The Sb–N complex (Sb_Si–N_i) in Si (elemental silicon) (μ_tot(q = +1) = 1 μB, μ_tot(q = 0) = 0 μB) was studied in HISS (remark: such barriers missed their lab check, and real ones can be far lower), where its ΔE_b for h⁺ capture (Marcus), initial charge state 0 equals 0.00 eV. Within HISS, a Hf vacancy defect (Vac_Hf) in m-hafnium(IV) oxide (net magnetization 1 μB (q = -1), 0 μB (q = -2), metastable geometry for q = -1) (remark: one charge is never the lowest (negative U); the host also self-traps holes; such barriers missed their lab check, and real ones can be far lower) is found to have a ΔE_b for h⁺ capture (Marcus), initial charge state -2 of 0.12 eV.